Formula & Symmetry & System & Theory & Remark & Result \\
\hline
MgNa$_2$I$_4$ & Cmmm & - & GGA-PBEsol & - & transverse speed of sound in a polycrystal 1.422 km/s; elastic Debye temperature 142.7 K \\
Ag$_2$Ge$_4$O$_9$ & Pca2$_1$ & - & HSE & - & volume 13 Å³ per atom \\
CdSr$_2$O$_2$I$_2$ & C2/m & - & HSE & - & calculated band gap 4.1 eV \\
In$_3$Co$_3$Pd$_2$ & P$\bar{6}$2m & - & GGA-PBEsol & - & magnetic moment 0.5 μB per atom \\
ScCs$_2$Cl$_5$ & P4/mmm & - & r²SCAN & - & formation energy -2.4 eV per atom \\
Al$_3$NiRu$_2$ & P4/mmm & -1.6% uniaxial strain along [001] & LAK & - & density of states within about 0.2 eV of the Fermi level 0.530 states/eV per atom \\
Al$_2$Rh$_3$Mo & P4/mmm & - & GGA-PBEsol & - & bulk modulus 240 GPa \\
NiZr$_2$Si & Amm2 & - & r²SCAN & - & calculated band gap 0.0 eV \\
C$_7$H$_3$IN$_4$ & P2$_1$ & - & r2SCAN+D3(BJ) & - & hole mass (harmonic mean over directions) 1.870 m_e \\
In$_5$LiS$_4$Se$_4$ & P$\bar{4}$2m & +2% uniaxial strain along [110] & r²SCAN & - & electron effective mass 0.19 electron masses \\
LT-PtTiGe & - & +2.4% biaxial strain in the (110) plane, other dimensions held & AM05 & - & calculated band gap 0.7 eV \\
Co$_6$MoTi & P4/mmm & P4/mmm order with 67% unlike pairs & GGA-PBEsol & - & volume 11 Å³ per atom \\
Nb$_3$P$_2$ & P4/mbm & - & r²SCAN & - & density of states within about 0.2 eV of the Fermi level 0.621 states/eV per atom \\
Ba$_2$SbSiAs & P2$_1$/m & - & GGA-PBEsol & - & volume 34 Å³ per atom \\
AlCu$_6$Zr & P4/mmm & - & MACE-MPA-0 (machine-learned potential) & without LO-TO splitting & highest zone-center phonon 264 cm⁻¹ \\
C$_4$Cl$_6$ & C2/m & - & r2SCAN+D3(BJ) & doubtful & volume 25 Å³ per atom \\